In3Pd2Ru [P4/mmm] by DFT (r2SCAN) => imaginary part of the interband dielectric function at 0.5 eV 48, imaginary part of the interband dielectric function at 0.75 eV 23, imaginary part of the interband dielectric function at 1 eV 23, imaginary part of the interband dielectric function at 1.25 eV 21, imaginary part of the interband dielectric function at 1.5 eV 16, imaginary part of the interband dielectric function at 2 eV 11
Ba2AuP2 [C2/m] by r²SCAN+rVV10 => imaginary part of the interband dielectric function at 3 eV 11, imaginary part of the interband dielectric function at 5 eV 6.8